Computed values

Compound & Symmetry & measured & Functional & Result \\
\hline
zinc hexafluorostannate & #148 & - & r2SCAN+rVV10 & density ρ 4.89 g/cc; ΔE vs. competing phases -73 meV atom⁻¹; E$_{coh}$ 4.03 eV/atom \\
Ga$_4$Pd$_6$Sr & #187 & - & r²SCAN & density ρ 9.09 g/cc; ΔE vs. competing phases -5 meV atom⁻¹; E$_{coh}$ 4.18 eV/atom; Fermi-level density of states 0.38 per eV per atom \\
Au$_2$Sc & #139 & - & r2SCAN+rVV10 & density ρ 13.46 g/cc; ΔE vs. competing phases -94 meV atom⁻¹; E$_{coh}$ 4.82 eV/atom; Fermi-level density of states 0.33 per eV per atom \\
BiSc$_2$Te & #57 & - & r²SCAN & density ρ 6.62 g/cc; ΔE vs. competing phases -17 meV atom⁻¹; E$_{coh}$ 4.26 eV/atom; Fermi-level density of states 0.50 per eV per atom \\
VNb$_2$C$_2$ & #166 & - & r²SCAN & density ρ 7.20 g/cc; ΔE vs. competing phases 86 meV atom⁻¹; E$_{coh}$ 7.09 eV/atom; Fermi-level density of states 0.38 per eV per atom \\
Hg$_2$As$_3$Br & #15 & - & r²SCAN & density ρ 7.48 g/cc; ΔE vs. competing phases -26 meV atom⁻¹; E$_{coh}$ 2.01 eV/atom \\
GaZn$_3$AgS$_5$ & #1 & - & r²SCAN & density ρ 4.36 g/cc; ΔE vs. competing phases 13 meV atom⁻¹; E$_{coh}$ 3.30 eV/atom \\
Sc$_2$YSb & #86 & - & r2SCAN+rVV10 & density ρ 4.83 g/cc; ΔE vs. competing phases 116 meV atom⁻¹; E$_{coh}$ 4.55 eV/atom; Fermi-level density of states 0.87 per eV per atom \\
BiGdSe$_3$ & #160 & - & r²SCAN & density ρ 6.67 g/cc; ΔE vs. competing phases 39 meV atom⁻¹; E$_{coh}$ 4.03 eV/atom \\
SnAgCu$_2$ & #225 & - & r²SCAN & density ρ 9.39 g/cc; ΔE vs. competing phases 100 meV atom⁻¹; E$_{coh}$ 3.38 eV/atom; Fermi-level density of states 0.21 per eV per atom \\
Zr$_2$Lu$_2$O$_7$ & #12 & - & r²SCAN & density ρ 6.17 g/cc; ΔE vs. competing phases 133 meV atom⁻¹; E$_{coh}$ 7.31 eV/atom \\
Al$_5$Ca & #191 & - & r²SCAN & density ρ 2.46 g/cc; ΔE vs. competing phases 41 meV atom⁻¹; E$_{coh}$ 3.48 eV/atom; Fermi-level density of states 0.36 per eV per atom \\
Ag3Mn(IO3)6 & P-1 & - & r²SCAN & density ρ 5.70 g/cc; ΔE vs. competing phases 10 meV atom⁻¹; E$_{coh}$ 2.97 eV/atom \\
V$_5$TiC$_4$ & #12 & - & GGA-PBEsol & density ρ 5.66 g/cc; ΔE vs. competing phases 72 meV atom⁻¹; Fermi-level density of states 0.60 per eV per atom \\
L12 triiron aluminide & #221 & Fe3Al (Fm-3m): density 6.7 g/cm³ & r²SCAN & density ρ 6.68 g/cc; ΔE vs. competing phases 12 meV atom⁻¹; E$_{coh}$ 4.57 eV/atom; Fermi-level density of states 0.38 per eV per atom \\
Pt$_3$Ca$_2$O$_8$ & #166 & - & r2SCAN+rVV10 & density ρ 7.75 g/cc; ΔE vs. competing phases 7 meV atom⁻¹; E$_{coh}$ 5.08 eV/atom \\